First-principles data

| crystal | system | method | remark | result |
|---|---|---|---|---|
| vacuum-separated ZrO$_2$ (001) slab containing 6 cation planes and constructed from the tetragonal structure (space group P42/nmc) | bare slab, lateral cell dimensions optimized, areas based on the original cut, indices in the 3.6 × 3.6 × 5.2 Å basis | r²SCAN+rVV10 | this method missed its lab check; the film left that phase as it relaxed, and what it became depends on the search | Δd_1,2/d$_{bulk}$ (cation layers counted from the surface, average of both surfaces) -4.9 %; Δd_2,3/d$_{bulk}$ (cation layers counted from the surface, average of both surfaces) 5.8 %; Δd_3,4/d$_{bulk}$ (cation layers counted from the surface, average of both surfaces) -5.3 % |
| substrate-free HfO$_2$ film with a thickness of 6 cation layers, cut parallel to the (010) plane of the polar Pca21 crystal | polar axis [001], H$_2$O-covered surfaces (2 H$_2$O/26 Å² each) | r²SCAN+rVV10 | not checked against measurements | Δd_1,2/d$_{bulk}$ (cation layers counted from the surface, average of both surfaces) -1.3 %; Δd_2,3/d$_{bulk}$ (cation layers counted from the surface, average of both surfaces) 0.0 %; Δd_3,4/d$_{bulk}$ (cation layers counted from the surface, average of both surfaces) -0.3 % |
| substrate-free Hf$_{0.5}$Zr$_{0.5}$O$_2$ film with a thickness of 4 cation layers, cut parallel to the (001) plane of the polar Pca21 crystal | P$_s$ along c, interleaved Hf and Zr atomic layers, each surface carrying 2 H$_2$O and the positive one donating 1 H⁺ to the negative one, counts per 26 Å² cell | r²SCAN+rVV10 | not checked against measurements | cation interlayer relaxation Δd_1,2 vs. bulk (counted from the P+ surface) -0.2 %; cation interlayer relaxation Δd_2,3 vs. bulk (counted from the P+ surface) -0.2 %; cation interlayer relaxation Δd_3,4 vs. bulk (counted from the P+ surface) -0.5 % |